First-principles data

## ScZr2Zn (Immm, no. 71)
r2SCAN meta-GGA results
average volume per atom: 21 Å³/atom

## Mg6NiPt5 (Cmmm)
r2SCAN meta-GGA results
formation energy per atom: -0.8 eV per atom

## Sr4PtN (C2/c)
r2SCAN meta-GGA results
mean Bader effective charge QB of Sr: 1.14 e
mean Bader effective charge QB of Pt: -2.49 e
mean Bader effective charge QB of N: -2.05 e

## Ti2CrCoIr2Ga2 (P-4m2, no. 115)
r2SCAN meta-GGA results
formation energy per atom: -0.7 eV per atom

## RaTi(BO3)2 (R-3m, no. 166)
r2SCAN meta-GGA results
n-type DOS effective mass: 4.7 m_e
effective density of states for electrons at T = 300 K: 2.5e+20 cm^-3
splitting between the lowest and second-lowest conduction bands: 0.33 eV
hole effective mass mh*: 1.6 m_e
hole DOS mass mdh: 2.2 m_e
hole effective density of states (Nv) at 300 K: 8.3e+19 cm^-3

## Zr5Co4Zn (P4/mmm)
r2SCAN meta-GGA results
elastic shear modulus: 62.7 GPa
Young's modulus E: 162 GPa
Poisson's ratio: 0.29
calculated density: 7.43 g/cm3
bulk modulus B: 128 GPa
elastic anisotropy (universal index): 0.05

## KSiBO4 (P31c, no. 159)
r2SCAN shifted to the HSE06 gap results
E_onset (direct absorption, α = 1/μm): 8.91 eV
theoretical absorption onset relative to the band gap: 1.60 eV
E_onset (direct absorption, α = 10/μm): 9.37 eV
α_dir(589 nm): 0.00 per μm
η_max of an ideal 0.5 μm thick solar cell (direct transitions only): 0.0 %

## CoV2O6·2H2O (Pnma, no. 62)
r2SCAN+U results
n-type DOS effective mass: 8.9 m_e
effective density of states for electrons at T = 300 K: 6.7e+20 cm^-3
gap to the next-higher conduction band in the same spin channel: 0.00 eV
hole DOS mass mdh: 22 m_e
hole effective density of states (Nv) at 300 K: 2.5e+21 cm^-3
spacing between the uppermost valence band and the next one of like spin: 0.00 eV